- Zn2HfMg (space group Fm-3m): DFT-PBEsol formation enthalpy -0.14 eV per atom
- Cu5Pt4Co (space group P-1): vdW-DF-C09 (remark: doubtful: it includes the strain energy of another functional's geometry) formation enthalpy -0.06 eV per atom
- SnPb4S5 (space group C2/m): DFT-HSE06 formation enthalpy -0.52 eV per atom
- Fe2GeO5 (space group Cmcm): r²SCAN+rVV10 (remark: doubtful: it includes the strain energy of another functional's geometry) formation enthalpy -1.68 eV per atom